PBEsol run on Cu7LiO4 [No. 12] finished: mean Cu-site bond distance (CN = 2) = 1.832 Å